Simulation summary

Compound & Space group & System & Method & Remark & Result \\
\hline
Y4Ir7Ge6 & Im-3m & neutral Ge vacancy, 34-atom cell, from the pure elements & DFT (PBEsol) & - & formation energy E_f 3.28 eV \\
Co4Cu2NbTi3 & Amm2, No. 38 & - & r2SCAN meta-GGA & - & crystal density 7.539 g/cm^3; average nearest-neighbor distance 2.428 Å; a-axis length 2.889 Å; b 9.556 Å; lattice parameter c 9.563 Å; average distance between Ti and its 6 nearest neighbours 2.458 Å \\
Al2CuNi(110) & P4/mmm, No. 123 & 4.1 Å thick & HSE06 hybrid DFT & - & electron work function 4.76 eV \\
AlAsInSb(11-20) & P3m1, No. 156 & 13.0 Å thick & r2SCAN meta-GGA & - & surface energy 0.53 J m⁻² \\
Au3Ba2SnZn4 & P-4m2, No. 115 & neutral Zn vacancy (site 3 of 3), 30-atom host supercell, chemical potentials taken from the elemental phases & r2SCAN meta-GGA & - & formation energy E_f 0.55 eV \\
InNi10Sn5 & Immm, No. 71 & - & DFT (PBEsol) & - & density of states N(E) averaged over approximately E_F ± 0.4 eV 0.583 states/eV per atom; G_H 43.55 GPa; Hill-averaged Young's modulus 119.6 GPa; largest normal-mode wavenumber at the simulation cell's Brillouin-zone center 269.0 cm^-1; Hill-averaged Poisson ratio 0.373; polycrystalline longitudinal sound velocity 4.718 km s⁻¹ \\
Sc2PdZn5 & P21/m & neutral Zn vacancy (10-fold site), 32-atom cell & r2SCAN meta-GGA & - & density of states N(E) averaged over approximately E_F ± 0.4 eV 0.491 states/eV per atom \\
AlCa2Ga4Zn3 & P-4m2, No. 115 & substitutional Cd impurity at the Al site, substitution level 1/4 & DFT (PBEsol) & - & density of states N(E) averaged over approximately E_F ± 0.4 eV 0.311 states/eV per atom \\
Ti3Mo2 & - & (0001) film, about 9 Å thick ({111} on the underlying cubic axes), with Nb for the outermost Ti & HSE06 hybrid DFT & - & electron work function 3.66 eV \\
GaRhV6 & Pm-3, No. 200 & neutral Ga vacancy, 32-atom host supercell, chemical potentials taken from the elemental phases & HSE06 hybrid DFT & doubtful: it includes the strain energy of another functional's geometry & formation energy E_f 4.31 eV \\
InSSb & Cm, No. 8 & - & r2SCAN+D3(BJ) & - & volume per atom 27.8 A^3/atom \\
Au4RuSc5(101) & P4/mmm, No. 123 & 12.9 Å thick & DFT (PBEsol) & - & calculated electronic band gap 0.00 eV \\
Te3Ti2(100) & C2/m, No. 12 & 12.0 Å thick & r2SCAN meta-GGA & - & density of states N(E) averaged over approximately E_F ± 0.2 eV 0.642 states/eV per atom \\
hexagonal InNi3 & - & substitutional Au impurity at the Ni site, substitution level 1/18 & HSE06 hybrid DFT & doubtful: the cells may differ in a second way, such as a distortion that only some of them made, so their differences needn't come from the stated change & density of states N(E) averaged over approximately E_F ± 0.4 eV 0.278 states/eV per atom; spin polarization ratio near the Fermi energy -14.14 %; net spin magnetization integrated over the cell 10.87 μB; max. atomic spin moment m_s 0.899 μB \\
Ni10TaTi & C2/m, No. 12 & - & r2SCAN meta-GGA & - & crystal density 10.00 g/cm^3; average nearest-neighbor distance 2.480 Å; a-axis length 7.134 Å; b 7.182 Å; lattice parameter c 5.579 Å; conventional unit-cell parameter β 108.6 ° \\
Nb2RhS6 & C2/m, No. 12 & - & rVV10 & without LO-TO splitting & highest phonon wavenumber at q = 0 (without LO–TO splitting) 372 cm^-1 \\
Ti3Pt2NiGe3 & P3m1 & (11-20) surface, 4.1 Å film & HSE06 hybrid DFT & - & ionization energy 4.43 eV \\
BaP2Zr(11-20) & R-3m, No. 166 & 3.9 Å thick & HSE06 hybrid DFT & - & ionization energy 4.17 eV \\
HfZr2Ru3 & P-3m1 & (10-10) surface, 11.8 Å film & HISS & - & calculated electronic band gap 0.00 eV \\
B4CdMg & Pmmm, No. 47 & - & SevenNet-0 (machine-learned potential) & - & ΔH_mix relative to MgB2 (P6/mmm) and CdB2 (P6/mmm) -6.947 meV/atom \\
Cu8Mg3Zn & Cm, No. 8 & substitutional Li impurity at the Cu site (site 3 of 4), substitution level 1/24 & r2SCAN meta-GGA & - & a-axis length 8.479 Å; b 4.873 Å; lattice parameter c 8.459 Å; mean distance between the dopant and its 6 nearest neighbours 2.452 Å; relative change in mean atomic volume 0.393 % \\
ScZr8 & P6/mmm, No. 191 & - & HSE12 & - & density of states N(E) averaged over approximately E_F ± 0.2 eV 0.377 states/eV per atom \\
As3Ba2La4N2(101) & I4/mmm, No. 139 & 4.8 Å thick & r2SCAN meta-GGA & - & electron work function 2.16 eV \\
ScPd9Ag2 & P4/mmm & Cu substituting for Ag, 1 in 8 & r2SCAN meta-GGA & - & density of states N(E) averaged over approximately E_F ± 0.4 eV 0.813 states/eV per atom \\
Sr4Mg3Ag & P4/mmm & (110) surface, 5.7 Å film & r2SCAN meta-GGA & - & surface energy 0.49 J m⁻² \\
GaMg3Zn8 & Cm, No. 8 & - & HSE12 & - & density of states N(E) averaged over approximately E_F ± 0.4 eV 0.231 states/eV per atom \\
MgV4O10 & P-1 & neutral V vacancy (6-fold site), 30-atom cell & r2SCAN meta-GGA & - & net spin magnetization integrated over the cell 1 μB; max. atomic spin moment m_s 0.480 μB \\
Bi3SbTe6 & P21/m & (010) surface, 8.6 Å film & r2SCAN meta-GGA & - & surface energy 0.22 J m⁻² \\
Cu5Pt & Cm, No. 8 & neutral Cu antisite on the Pt site, supercell of 36 atoms, under copper-rich conditions & HSE06 hybrid DFT & doubtful: it includes the strain energy of another functional's geometry & formation energy E_f -0.14 eV \\
Sb2Zn(100) & P4_32_12, No. 96 & 8.9 Å thick & r2SCAN meta-GGA & - & surface energy 0.49 J m⁻² \\
HfNi6Zn & P-6m2, No. 187 & - & DFT (PBEsol) & - & magnetic moment 0.04 Bohr magnetons per atom \\
Al3CoNi2Ru2 & R3m, No. 160 & neutral Ni antisite on the Co site, 32 atoms/cell & r2SCAN meta-GGA & - & density of states N(E) averaged over approximately E_F ± 0.4 eV 0.523 states/eV per atom; spin polarization ratio near the Fermi energy -37.81 %; net spin magnetization integrated over the cell 10.66 μB; max. atomic spin moment m_s 2.194 μB \\